Computed values

HSE06 on r2SCAN geometries predicts that an O atom (bonded to 2 In, 1 Ga and 1 Zn; 2.90 Å from the defect) at an O vacancy (charge +2; the missing O was bonded to 2 Ga and 1 Zn; nearest metals Zn at 1.9 Å, Ga at 2.1 Å, Ga at 2.7 Å, In at 3.6 Å and Ga at 3.8 Å) in amorphous InGaZnO4 (remark: such values missed their lab check; a learned potential made the glass; includes a lasting rearrangement of the glass) has a ¹⁷O NMR quadrupolar coupling parameter C_Q of 3.41 MHz.